First-principles data

- LuNi2B2C (I4/mmm), +3% biaxial strain in the (001) plane: LAK electronic density of states near the Fermi level (within about 0.2 eV) 0.426 states/eV per atom
- Sr2FeVO6 (P4/mmm), at 16 GPa: PBE+U electronic density of states near the Fermi level (within about 0.2 eV) 0.141 states/eV per atom, spin polarisation in the vicinity of the Fermi level 99.50 %, largest atomic spin magnetic moment 3.896 μ_B